Simulation summary

Crystal	Case	Theory	Remark	Result
F at the Σ11 (332)[1-10] symmetric tilt grain boundary in bcc Mo	one solute atom per 0.93 nm²	DFT (PBEsol)	the same calculation in r2SCAN missed its lab check	lowest segregation energy, referenced to a substitutional site in bulk Mo (negative values favour segregation) -2.29 eV
Al at the Mo(110)/TiN(111) coincidence interface with N-terminated TiN	substituting on the most compressed Mo site, one solute atom per 0.98 nm², matched at 14:13 surface cells, rotated by 0.8°, TiN strained by 0.2% and -2.7%	r2SCAN meta-GGA	not checked against measurements; an idealized interface, with no sites tried inside the TiN	segregation energy relative to a substitutional site in bulk Mo (negative = favorable segregation) 0.38 eV
interfacial Ti in the Mo(110)/SiO2(0001) coincidence interface (crystalline SiO2, α-quartz structure, O-terminated)	1 solute per 1.19 nm², 17:6 surface unit cell match, twist angle 4.7°, SiO2 strain -0.9% and -4.3%	RPBE	not checked against measurements; an idealized interface, with no sites tried inside the SiO2; the partner has distorted	lowest segregation energy, referenced to a substitutional site in bulk Mo (negative values favour segregation) -0.90 eV